SiO2(001) [I-42d] with a B1 MgO(100) overlayer was studied in r2SCAN+rVV10, where its shortest nearest-neighbor distance across the interface equals 1.64 Å and its dipole-induced potential shift at the interface equals -3.58 eV. P63/mmc Ti(10-10) on I41/a NbO2(100) was studied in r2SCAN+rVV10, where its shortest nearest-neighbor distance across the interface equals 1.96 Å and its dipole-induced potential shift at the interface equals 0.06 eV. R-3c Ti2O3(0001) on I-42d CuBS2(103) was studied in r2SCAN+rVV10, where its shortest nearest-neighbor distance across the interface equals 2.34 Å and its dipole-induced potential shift at the interface equals -1.23 eV. cubic InP(110) with a tetragonal Nb5Si3(110) overlayer was studied in r2SCAN+rVV10, where its shortest nearest-neighbor distance across the interface equals 2.49 Å and its dipole-induced potential shift at the interface equals -0.78 eV. Within r2SCAN+rVV10, orthorhombic BaB2Se6(001) with a tetragonal Fe2B(211) overlayer is found to have a shortest nearest-neighbor distance across the interface of 2.05 Å and a dipole-induced potential shift at the interface of 0.22 eV. Within r2SCAN+rVV10, rhombohedral RbDyO2(0001) with an orthorhombic PdGe(011) overlayer is found to have a shortest nearest-neighbor distance across the interface of 3.57 Å and a dipole-induced potential shift at the interface of 3.16 eV. Within r2SCAN+rVV10, P-421c Pd4Se(100) on I-42d CuAlS2(101) is found to have a shortest nearest-neighbor distance across the interface of 2.34 Å and a dipole-induced potential shift at the interface of -0.47 eV. Within r2SCAN+rVV10, I4/m Ti5Se4(100) on P42/mnm MgTa2O6(101) is found to have a shortest nearest-neighbor distance across the interface of 1.97 Å and a dipole-induced potential shift at the interface of -0.44 eV. Within r2SCAN+rVV10, rhombohedral Tl2O(0001) with a cubic C(100) overlayer is found to have a shortest nearest-neighbor distance across the interface of 2.29 Å. Within r2SCAN+rVV10, cubic PbSe(100) with an orthorhombic V2B3(010) overlayer is found to have a shortest nearest-neighbor distance across the interface of 2.54 Å and a dipole-induced potential shift at the interface of -0.43 eV. Within r2SCAN+rVV10, cubic CoO(100) with a cubic TiC(100) overlayer is found to have a shortest nearest-neighbor distance across the interface of 2.05 Å and a dipole-induced potential shift at the interface of 0.90 eV. Within r2SCAN+rVV10, tetragonal CuAlS2(110) with a cubic CoSi2(110) overlayer is found to have a shortest nearest-neighbor distance across the interface of 2.26 Å and a dipole-induced potential shift at the interface of -0.01 eV. GaSe(0001) [P63/mmc] with a rhombohedral PdCoO2(0001) overlayer was studied in r2SCAN+rVV10, where its shortest nearest-neighbor distance across the interface equals 2.37 Å and its dipole-induced potential shift at the interface equals 0.02 eV. Within r2SCAN+rVV10, cubic GaSb(110) with a monoclinic NbSb2(20-1) overlayer is found to have a shortest nearest-neighbor distance across the interface of 2.67 Å and a dipole-induced potential shift at the interface of 0.37 eV. Im-3m W(110) on Pnma TaVO5(100) was studied in r2SCAN+rVV10, where its shortest nearest-neighbor distance across the interface equals 2.02 Å and its dipole-induced potential shift at the interface equals -1.11 eV. orthorhombic AlInN2(100) [wurtzite (11-20)] with a cubic SrTl(110) overlayer was studied in r2SCAN+rVV10, where its shortest nearest-neighbor distance across the interface equals 2.31 Å and its dipole-induced potential shift at the interface equals -1.11 eV.